Computed values

Co4PtNi (space group P-6m2) by EAM (force field) → incompressibility 184 GPa
GaHfS2 (space group R-3m, rhombohedral) by r2SCAN+rVV10 → volume per atom 22.9 Å³ per atom
HgAuZr4C2 (space group P-6m2, hexagonal) by PET-OMAD-S (machine-learned potential) → volume per atom 17.0 Å³ per atom
β-O (space group R-3m, rhombohedral), +2% (0001) biaxial strain by HSE06+D3 (remark: doubtful: two programs disagree under rVV10) → volume per atom 19.7 Å³ per atom